Simulation summary

| Crystal | Symmetry | Case | Method | Remark | Result |
|---|---|---|---|---|---|
| hydroxylated anatase TiO2(001) at a terminal OH coverage of 4.7 nm⁻² | - | surface Ti atom (bonded to 5 O, and to O of the adsorbate; 1.6 Å below the adsorbate-free surface's top heavy atom) beside intact adsorbed MeCHO, at a coverage of 0.78/nm² | PBEsol ΔSCF on r2SCAN+rVV10 geometries | the real surface's full reconstruction is left out; its calibration, in a metal, may not carry over; at best metastable, as a reacted form is lower; less sure for a transition metal in a compound | Ti 2p3/2 binding energy (referenced to the vacuum level of the adsorbate-free surface, calibrated to one measured line) 463.01 eV |
| one Br atom on free-standing graphene with a four-atom hole (one C and its three neighbours) whose 6 rim atoms each carry one H | - | at the transition state for permeation | rev-vdW-DF2 on r2SCAN+rVV10 geometries | - | net spin magnetic moment μs 1 Bohr magnetons |
| NbAl3 | I4/mmm | Rh on Nb's site, rich limits set by the pure elements or spontaneous vacancies, ignoring other compounds | PBEsol on r2SCAN geometries | not checked against measurements | Rh impurity formation energy in the Nb-rich limit, referenced to bulk Rh 0.14 eV; Rh impurity formation energy in the Al-rich limit, referenced to bulk Rh -1.56 eV |
| InAl3As4 | P-43m | Pb on In's site, an ordered alloy | DD-RSH-CAM | - | closest lead–arsenic distance, charge state -1 2.81 Å; lead displacement from the lattice site in the -1 charge state 0.04 Å |
| Bi segregated at the Σ5 (210)[001] symmetric tilt grain boundary in bcc Mo | - | solute coverage of one atom per 0.89 nm² | DFT (PBEsol) | only its sign in r2SCAN was checked against measurements | change in ideal work of separation per segregant atom, Rice-Wang thermodynamic model, segregant remaining at its as-fractured site (negative if embrittling) -2.27 eV |
| hydroxylated rutile-SnO2(110) carrying 4.7 terminal OH nm⁻² and 4.7 bridging OH nm⁻² | - | reaction O-H* + Si2Cl6 → O-Si(SiCl3)Cl2* + HCl (first ligand exchange; SiCl3 = trichlorosilyl), periodic surface cell, 1.29 nm² | r2SCAN+rVV10 | this method missed its lab check on barriers; a barrierless path may exist; sensitive to the slab's thickness | activation barrier relative to the adsorbed state 0.39 eV; transition-state energy relative to the separated reactants -0.13 eV; Ea,rev (from adsorbed products) 0.60 eV; overall activation energy, largest rise from any state to a later one, with desorption included 0.39 eV |
| clean silicon (111) surface with its 2×2 adatom–rest-atom reconstruction | - | surface Si atom (bonded to 3 Si, and to Cl of the adsorbate; 0.2 Å above the adsorbate-free surface's top heavy atom) beside reacted SiMe3Cl (split into C3H9Si (on Si) and Cl (on Si)), at a coverage of 0.65/nm² | HSE06 ΔSCF on r2SCAN+rVV10 geometries | its lab check passed, but had no case like this; the real surface's full reconstruction is left out; other products may be lower | Si 2p3/2 binding energy (referenced to the vacuum level of the adsorbate-free surface, calibrated to one measured line) 105.16 eV; Si 2p3/2 core-level shift with respect to the substrate line 1.05 eV |
| Ir(111) with one fcc-bound O atom per four top-layer Ir atoms (2×2 periodicity) | - | Mo atom (bonded to O and 4 Cl, and to O of the surface) of intact adsorbed MoOCl4, at a coverage of 0.98/nm² | PBEsol ΔSCF on r2SCAN+rVV10 geometries | not checked against measurements; at best metastable, as a reacted form is lower; less sure for a transition metal in a compound | work-function-corrected Mo 3d5/2 binding-energy shift (φ of the adsorbate-free surface added) relative to Mo coordinated by O and 4 Cl in the free MoOCl4 molecule -4.16 eV |
| amorphous SiO2 capped with amorphous HfO2 | - | added O atom (bonded to 4 Hf at 2.02 to 2.59 Å; 2.8 Å into the amorphous HfO2 from the interface) at interstitial O (charge -2; 2.8 Å into the amorphous HfO2 from the interface) in a stack | HSE06 ΔSCF | atoms' shifts narrowly missed their lab check; one small model of the interface; includes a wider rearrangement of the stack; atoms move off their sites | O 1s BE shift (reference: mean peak position inside the amorphous HfO2, defect absent) -1.07 eV |
| hydroxylated monoclinic-phase ZrO2 (-111), bridging OH density 4.5 per nm² | - | ordered monolayer of the silanetriol C4H12O3Si (O-H* + R-Si(OH)3 → O-Si(OH)2R* + H2O, R = butyl), molecules packed at 4.51 per nm², 2 to a cell | BEEF-vdW on rev-vdW-DF2 geometries | not checked against measurements; the silanes aren't cross-linked; includes a rearrangement of the surface | ΔE_rxn per molecule (vs uncoated surface + gas, negative if favourable) -0.84 eV |
| AlN | P63mc | In on Al's site at the perfect basal screw dislocation, Burgers vector 1/3⟨11-20⟩, line along ⟨11-20⟩, core structure: shuffle set, in the middle of a six-membered ring, one defect per 12.4 Å of line | HSE06 on r2SCAN geometries | the same calculation in r2SCAN missed its lab check in Si | dislocation binding energy of the defect with charge 0, positive if attractive 1.03 eV |
| adsorbed SiCl4 on the Ni-terminated δ-phase Ni2Si(100) slab (lattice parameters b < a < c) with a preadsorbed Si coverage of 15.3 nm⁻² | - | cell cross-section 1.05 nm^2 | RPBE//rev-vdW-DF2 | the same calculation in rev-vdW-DF2 missed its lab check on clean surfaces | adsorption energy E_ads (negative = bound) 0.27 eV |
| Ti-substituted ZnO (P63mc, Zn-site dopant fraction 6.25%, dopant concentration 2.6×10²¹ cm⁻³) | - | periodic neutral doping, host r2SCAN lattice, single mirror plane at the site, without spin-orbit coupling | TASK on r2SCAN geometries | not checked against measurements; another form is close in energy, and other methods may prefer it | E − E_VBM of the second-lowest majority-spin Ti d level in the conduction band, band average 3.81 eV; bottom of the second-lowest majority-spin Ti d level in the conduction band above the valence band edge 3.43 eV; maximum energy of the second-lowest majority-spin Ti d level within the conduction band above the VBM 4.55 eV; electron occupancy of the next-to-lowest majority-spin Ti d level lying in the conduction band 3 %; share on Ti of the second-lowest majority-spin Ti d level in the conduction band 79 % |
| P substituting for Si at the coincidence interface of tetragonal MoSi2(110) with TiN(001) | - | substituting on the most compressed Si site, one solute atom per 1.06 nm², matched at 6:12 surface cells, rotated by 1.7°, TiN strained by 2.7% and -3.8% | r2SCAN meta-GGA | not checked against measurements; an idealized interface, with no sites tried inside the TiN | energy change on moving the solute from a substitutional site in bulk MoSi2 to the segregation site -0.15 eV |
| B1 magnesia | - | Li-on-Mg substitution, charge 0, spin 1/2, about C4v symmetry, nucleus: O with 5 Mg at 2.06 to 2.09 Å and 1 Li at 2.15 Å, 3.0 Å from the atom with the most spin, mean of 4 alike | DD-PBE0 on HSE06 geometries | HSE06, which gave the structure, may spread the hole too far | isotropic hyperfine parameter a for ¹⁷O -3.59 MHz; axial component of the ¹⁷O hyperfine tensor, (A∥ − A_iso)/2 -5.53 MHz; nuclear quadrupole coupling constant of ¹⁷O -0.71 MHz; site spin magnetisation (Voronoi-cell integration) 0.031 electrons |
| As dangling bond (backed by two Ga and one Al) with O in place of the As near the interface of Al2O3 on As-terminated GaAs(001) | - | in GaAs, 1.0 Å from the lower As-terminated GaAs(001)/Al2O3 interface (no. 2) | HSE06 hybrid DFT | one site in one model; not checked against measurements | passivation reaction energy (negative if exothermic) exchanging atoms with O2 molecules and grey As (Fermi level at mid-gap of GaAs) -1.58 eV |
| amorphous In-Zn oxide (In:Zn = 5:1) | - | In atom (bonded to 6 O; 3.82 Å from the defect) (the lower in coupling of 2 such) at an O vacancy (charge 0; the missing O was bonded to 3 In; nearest metals In at 2.3 Å, In at 2.3 Å, In at 2.4 Å, In at 2.8 Å and In at 3.2 Å) | LAK on r2SCAN geometries | such values missed their lab check, which had only other elements; a learned potential made the glass | ¹¹⁵In quadrupolar coupling constant C_Q -276 MHz |
| hydroxylated beta-Ga2O3 (010) surface with 5.8 terminal and 5.8 bridging OH groups per square nanometre | - | reaction OH* + EtOH → OEt* + H2O (surface group's replacement), periodic surface cell, 1.37 nm² | HSE06-D3(BJ)//r2SCAN+rVV10 | not checked against measurements; the barrier may be largely the molecule's release from another site | activation barrier relative to the adsorbed state 0.69 eV; transition-state energy relative to the separated reactants -0.26 eV; Ea,rev (from adsorbed products) 0.42 eV; overall activation energy, largest rise from any state to a later one, with desorption included 0.85 eV |
| the aqueous cleavage of the Hf-O bond of Hf(OH)F2-OHf(OH)3 (a cluster model of HfO2) by acid hydrolysis with H3O⁺ | - | 3 further explicit waters, etchant at 1 mol/L, hydrolysis | B3LYP-D4/C-PCM | this method missed its lab check; the metal has fewer neighbors than in many solids, so may react far more easily than its film; the metal may hold too few waters; ωB97M-V's barriers on metals are below measured ones; forms with a further bridge, which can be much lower, were left out | ΔG at 25 °C from the lower to the upper of the two points defining the ωB97M-V barrier 57.8 kJ/mol |
| amorphous InGaZnO_x (In/Ga/Zn molar ratio 1/1/4) | - | O atom (bonded to 1 In, 1 Ga and 1 Zn; to 1 In, 1 Ga and 2 Zn without the defect; 3.95 Å from the defect) at an O vacancy holding one H (charge -1; as H on metal; the missing O was bonded to 2 Ga and 2 Zn; nearest metals Zn at 1.3 Å, Ga at 1.9 Å, Ga at 2.4 Å, Zn at 2.5 Å and Zn at 2.9 Å) | r2SCAN meta-GGA | not checked against measurements; a learned potential made the glass; metals trap two of the electrons, and in HSE06 such forms are almost never as stable as charge +1; without the cell's charged background, about 0.2 eV higher per unit of positive charge; with the core hole its sign may differ | initial-state ΔBE(O 1s) vs. the O mean in the defect-free film -0.11 eV; O 1s BE shift (initial state only, same atom, defective minus pristine) -0.54 eV |
| gas-phase oxidative addition Cu(hfac) + H2O → CuH(hfac)(OH) | - | hfac: hexafluoroacetylacetonate | transition-state theory with Eckart tunneling on ωB97M-V//ωB97X-D3(BJ) | this method missed its lab check on rates; in ωB97M-V at 300 °C it's limited by the product's own Gibbs energy, so only an upper bound; a species has a lower, rearranged form; may be far slower at low pressure | log10 of the reaction efficiency k/k_coll at 100 °C in the high-pressure limit -22.1; log10 of the reaction efficiency k/k_coll at 200 °C in the high-pressure limit -18.4; log10 of the reaction efficiency k/k_coll at 300 °C in the high-pressure limit -15.9; log10 of the reaction efficiency k/k_coll at 400 °C in the high-pressure limit -14.1 |
| alpha-quartz SiO2 | P3221 | Ga on Si's site next to Mg on Si's site, charge 0, spin 1/2, about C1 symmetry, nucleus: Mg with 4 O at 1.83 to 2.27 Å, part of the defect, 2.13 Å from the atom with the most spin | PBEsol on HSE06 geometries | - | e²qQ/h for ²⁵Mg -22.9 MHz; site spin magnetisation (Voronoi-cell integration) -0.002 electrons |
| hydroxylated monoclinic HfO2(001), with 7.6 bridging OH per nm², then modified (OH replaced by F: 0.9 per nm²) | - | recoil ejection of Hf from the surface, Hf kicked along the outward surface normal with 17.22 eV, bonded by 5 Hf-O and 1 Hf-F bonds, 1.75 Å beneath the topmost atom, 1.06 nm² supercell, T = 0 K, single trajectory | r2SCAN molecular dynamics | may be off, as the trajectory didn't conserve energy well | potential energy gain after 13.3 fs 2.24 eV; potential energy gain after 25.3 fs 4.21 eV; potential energy gain after 40.3 fs 6.26 eV; potential energy gain after 58.3 fs 8.07 eV; potential energy gain after 77.8 fs 9.38 eV; potential energy gain after 103.3 fs 10.45 eV |
| gaseous LaPhCl2 | - | name: dichloro(phenyl)lanthanum | ωB97X-D3(BJ) | - | La partial atomic charge (Hirshfeld) 0.89 e; Hirshfeld charge on the phenyl ligand -0.20 e; Hirshfeld (stockholder) charge of each Cl atom -0.34 e |